DFT results

At the r2SCAN molecular dynamics level, the recoil ejection of Cl from the surface of initially bare Cu(110), then modified (added Cl: 2.8 per nm²) (kick along the outward normal to the Cl atom, which has 2 Cl-Cu bonds to the surface and is outermost, 0.72 nm² cell at 0 K) (remark: not checked against measurements) shows an estimated asymptotic outward kinetic energy of Cl for an initial recoil energy of 4.061 eV of 0.16 eV and an estimated asymptotic outward kinetic energy of Cl for an initial recoil energy of 5.519 eV of 1.66 eV.
At the r2SCAN molecular dynamics level, the recoil ejection of Cl from the surface of (100) face of silicon, 2×1 reconstructed and covered with one hydrogen per dimer atom, after 3.4 hydrogen atoms per square nanometer are swapped for chlorine (1.18 nm² slab at 0 K, outermost Cl launched along the outward normal, 1 bond to substrate Si) (remark: not checked against measurements) shows an estimated asymptotic outward kinetic energy of Cl for an initial recoil energy of 5.028 eV of 0.11 eV and an estimated asymptotic outward kinetic energy of Cl for an initial recoil energy of 6.065 eV of 1.40 eV.
According to r2SCAN molecular dynamics, the recoil ejection of Cl from the surface of H-terminated Si0.5Ge0.5(100)-(2×1) (one H per dimer atom) after addition of 0.8 HCl per nm² (1.22 nm² slab at 0 K, outermost Cl launched along the outward normal, 1 bond to substrate Si) (remark: not checked against measurements) has an estimated asymptotic outward kinetic energy of Cl for an initial recoil energy of 4.99 eV of 0.15 eV and an estimated asymptotic outward kinetic energy of Cl for an initial recoil energy of 6.113 eV of 1.48 eV.
According to r2SCAN molecular dynamics, the recoil ejection of Cl from the surface of TiN (100) (bare starting surface, added chlorine coverage 2.8 nm⁻²) (0.71 nm² slab at 0 K, outermost Cl launched along the outward normal, 1 bond to substrate Ti) (remark: not checked against measurements; the fragment may still share charge with the slab where its flight was stopped) has an estimated asymptotic outward kinetic energy of Cl for an initial recoil energy of 4.378 eV of 0.16 eV.
According to r2SCAN molecular dynamics, the recoil ejection of Cl from the surface of hydroxylated monoclinic HfO2(-111), with 2.3 terminal OH and 2.3 bridging OH per nm², then modified (OH replaced by Cl: 3.1 per nm²) (Cl atom 0.28 Å below the topmost atom, with 2 Cl-Hf bonds to the surface, recoil along the outward surface normal, 1.31 nm² cell, 0 K) (remark: not checked against measurements; the fragment may still share charge with the slab where its flight was stopped) has an estimated asymptotic outward kinetic energy of Cl for an initial recoil energy of 6.889 eV of 0.37 eV.